WReSSe3 (Pmn21), sheet, 1 layer; rVV10; formation energy: -0.2 eV/atom
BaLiSb (P63/mmc, No. 194), Na atom occupying a Li lattice site (Na_Li), 1 out of 8; PET-OMat-S+D3(BJ) (machine-learned potential); substitution energy: 0.5 eV
TiHfSe2Te2 (Cm, No. 8), free-standing 2D crystal, 3L; DFT (PBEsol); density of states within about 0.2 eV of the Fermi level: 0.248 states/eV per atom
AlAgTe2 (I-42d, No. 122); HSE06 hybrid DFT; lattice constant a: 6.380 Å; lattice constant c: 12.10 Å; density: 5.260 g/cm³; mean distance to the nearest neighbour: 2.675 Å; mean distance from Te to its 4 nearest neighbours: 2.719 Å; vs expt.: a = 6.309, c = 11.85 Å (chalcopyrite, 298 K)
ZnAg2F5(110) surface (Cmcm, No. 63), slab thickness = 8.0 Å; DFT-LDA; electron affinity: 6.9 eV
SrH2S2 (P-3m1), sheet, 4 layers; r2SCAN+D3(BJ); ionization energy: 5.4 eV
Cs2SrMgBi2 (P-4m2), Ag substituting for Mg, 1 in 4; r2SCAN+D4; net spin moment of the cell: 1 μB; largest spin moment on one atom: 0.121 μB
FeSi-type RuSi, W atom occupying a Ru lattice site (W_Ru), 1 out of 16; r2SCAN meta-GGA (remark: doubtful: the moment doesn't fit the electron count, so bands are partly filled on this k-mesh); net spin moment of the cell: 0.518 μB; largest spin moment on one atom: 0.162 μB